| Crystal | Symmetry | System | Theory | Remark | Result |
|---|---|---|---|---|---|
| ferroelectric orthorhombic HfO₂ | - | yttrium–hydrogen complex (Y_Hf–Hᵢ) | HSE06 hybrid DFT | - | Eb (isolated defects minus complex) for Fermi level in the middle of the gap 0.26 eV; Eb (isolated defects minus complex) for Fermi level at the conduction band minimum 0.22 eV; Eb (isolated defects minus complex) for neutral defects 5.16 eV |
| monoclinic ZrO₂ | P2₁/c, No. 14 | lanthanum–hydrogen complex (La_Zr–Hᵢ) | HSE06 hybrid DFT | the host may rearrange around La_Zr–H_i(+2); the host may rearrange around La_Zr(+1) | Eb (isolated defects minus complex) for (La_Zr-Hᵢ)⁺² from La_Zr⁺¹ + Hᵢ⁺¹ 0.12 eV |